Formula; Space group; System; Functional; Remark; Result; observed
Ru4Rh2CoNiAl8; #65; -; PET-OMat-S (machine-learned potential); -; B0 183 GPa; -
In4SbAs2P; #111; -; DFT (PBE); doubtful; Debye temperature from elastic wave velocities 218.9 K; -
Ag (100); #12; 5.9 Å thin film; DFT (PBE); -; workfunction 4.13 eV; Ag (fcc, Fm-3m): work function = 4.64 eV (single crystal, (100) face)
PtTe (10-11); #166; 10.1 Å thin film; DFT (PBEsol); -; workfunction 4.83 eV; -
MoSeTe; #160; free-standing 2D crystal, 3L; HSE06@PBE; -; calculated minimum direct energy gap 0.738 eV; -
Mg2FeClBr5; P3m1; neutral Mg vacancy (next to 6 Br), 36-atom cell; PBE+rVV10L; -; "density of electronic states g(E) within roughly 0.4 eV on either side of the Fermi level 0.529 states/eV per atom; near-EF spin polarization -45.84 %; net spin magnetisation per cell 15.23 μ_B; maximum site-projected spin moment 3.551 μ_B"; -
CsBSe3 (001); #14; 6.1 Å thin film; DFT (PBE); -; electron affinity χ 2.94 eV; -
Mg3Pr; #225; -; DFT (PBEsol); not the ground state; magnetic moment 0.60 μB/atom; -
W3PdGe2Si3; #42; -; rev-vdW-DF2; doubtful: it includes the strain energy of another functional's geometry; formation enthalpy 0.03 eV per atom; -
Ga2AlP3 (11-20); #156; 5.8 Å thin film; DFT-LDA; -; ionization energy 5.68 eV; -
BiSbSn2O7; #74; -; BLYP; doubtful; effective mass of electrons 0.57 m₀; -
wurtzite BN; -; neutral N vacancy (VN), 48-site supercell; r2SCAN meta-GGA; doubtful; maximum site-projected spin moment 0.399 μ_B; -
Pt3SSe5; #156; Sb dopant on a S site (SbS), sublattice concentration 1/4; PET-OMat-S (machine-learned potential); doubtful: it includes the strain energy of another functional's geometry; energy of substitution -0.12 eV; -
Li3FeF6; P-31m; O substituting for F, 5.56% O; DFT-LDA; -; "cell length a 4.746 Å; c 4.704 Å; mean dopant–neighbour distance over the 4 closest atoms 1.995 Å; volumetric strain based on volume per atom -1.134 %"; -
In3GaO6; #146; W dopant on an In site (WIn) (site 3 of 3), sublattice concentration 1/12; DFT (PBE); doubtful: the moment doesn't fit the electron count, so bands are partly filled on this k-mesh; "net spin magnetisation per cell 1.428 μ_B; maximum site-projected spin moment 0.887 μ_B"; -
theta-Al2O3; -; neutral Al vacancy (VAl) (6-fold site), Al-rich environment, 30 atoms per supercell; SCAN; doubtful: it includes the strain energy of another functional's geometry; energy of formation 13.46 eV; -